Simulation summary

Task: estimate the r²SCAN result for rutile GeO2 (P42/mnm) with Cl on 2.08% of the O sites (1.5×10²¹ cm⁻³) (periodic array of neutral dopants, at the undoped r2SCAN lattice, no spin-orbit coupling) (remark: not checked against measurements).
Answer: number of delocalised electrons contributed per dopant 1

Task: estimate the r²SCAN result for cubic SrTiO3 (Pm-3m) with Y on 3.7% of the Sr sites (6.2×10²⁰ cm⁻³) (periodic array of neutral dopants, at the undoped r2SCAN lattice, no spin-orbit coupling) (remark: not checked against measurements; forms that distort the whole host were lower).
Answer: number of delocalised electrons contributed per dopant 1

Task: estimate the LAK on r²SCAN geometries result for cubic SrTiO3 (Pm-3m) with Ta on 12.5% of the Ti sites (2.1×10²¹ cm⁻³) (periodic array of neutral dopants, at the undoped r2SCAN lattice, no spin-orbit coupling) (remark: not checked against measurements; forms that distort the whole host were lower).
Answer: number of delocalised electrons contributed per dopant 1

Q: What does r²SCAN give for Mo_Mg-doped MgZnO2 (Pmc2_1, 3.12% of Mg sites, 6.6×10^20 cm^-3) (ordered alloy, periodic array of neutral dopants, at the undoped r2SCAN lattice, site symmetry 1, no spin-orbit coupling) (remark: not checked against measurements; another form is close in energy, and other methods may prefer it; one dopant per cell can't show mixed charge states)?
A: The number of delocalised electrons contributed per dopant is 1.

Q: What does TASK on r²SCAN geometries give for F-43m GaSb containing 5.5×10²⁰ cm⁻³ of Sn_Ga defects (3.12% of Ga sites) (neutral dopants in a periodic supercell, lattice constants fixed at the undoped r2SCAN+rVV10 values, without SOC) (remark: not checked against measurements)?
A: The number of delocalised electrons contributed per dopant is 1.

Q: What does r²SCAN on r²SCAN+rVV10 geometries give for 2H-phase MoS2 (P63/mmc) with 4.17% Re-for-Mo substitution (dopant concentration 7.7×10²⁰ cm⁻³) (non-SOC calculation, bulk layered phase, ordered array of charge-neutral dopants, undoped lattice constants from r2SCAN+rVV10) (remark: not checked against measurements)?
A: The number of delocalised electrons contributed per dopant is 1.

Q: What does LAK on r²SCAN geometries give for 3C-SiC (space group F-43m) doped with 1.5×10²¹ cm⁻³ O occupying 3.12% of the C sites (periodic dopant array, charge state q = 0, cell fixed to the undoped r2SCAN lattice, local symmetry 3m, no SOC) (remark: not checked against measurements; another form is close in energy, and other methods may prefer it)?
A: The number of delocalised electrons contributed per dopant is 2.

Q: What does LAK on r²SCAN geometries give for In2O3 (Ia-3) with Si on 1.56% of the In sites (4.8×10²⁰ cm⁻³) (periodic array of neutral dopants, site beside 6 O, at the undoped r2SCAN lattice, site symmetry -3, no spin-orbit coupling) (remark: not checked against measurements; another form is close in energy, and other methods may prefer it)?
A: The number of delocalised electrons contributed per dopant is 1.